Compound, Space group, System, Theory, Result
Nb2 O8 Sr3, "R-3m, rhombohedral", -, r²SCAN, ρ 4.70 g/cc; energy relative to competing phases 62 meV atom⁻¹; cohesive energy per atom 6.29 eV per atom
Mo5 N9, "P-6m2, hexagonal", -, r²SCAN, ρ 7.54 g/cc; cohesive energy per atom 5.50 eV per atom; total DOS at the Fermi energy 0.09 per eV per atom
C1 Os2 Si1 U1, "Cmcm, orthorhombic", -, r²SCAN, ρ 14.29 g/cc; energy relative to competing phases -3 meV atom⁻¹; cohesive energy per atom 7.22 eV per atom; total DOS at the Fermi energy 0.71 per eV per atom
Ge3 Sr1, "R-3m, rhombohedral", -, r2SCAN+rVV10, ρ 5.16 g/cc; energy relative to competing phases 36 meV atom⁻¹; cohesive energy per atom 3.94 eV per atom; total DOS at the Fermi energy 0.08 per eV per atom
Bi1 Ca1 Lu3 O13 Si3, "P-3, trigonal", -, r²SCAN, ρ 6.98 g/cc; energy relative to competing phases 16 meV atom⁻¹; cohesive energy per atom 6.47 eV per atom
Ag1 Bi1, "Pmma, orthorhombic", NM calculation, r2SCAN+rVV10, ρ 10.83 g/cc; cohesive energy per atom 2.76 eV per atom; total DOS at the Fermi energy 0.38 per eV per atom
Fe1 Ir2 Mg1, "Fm-3m, cubic", -, r²SCAN, ρ 13.86 g/cc; energy relative to competing phases 11 meV atom⁻¹; cohesive energy per atom 5.44 eV per atom; total DOS at the Fermi energy 0.32 per eV per atom
F12 Pd1 V2, "P-1, triclinic", -, r2SCAN+U+rVV10, ρ 3.89 g/cc; energy relative to competing phases -14 meV atom⁻¹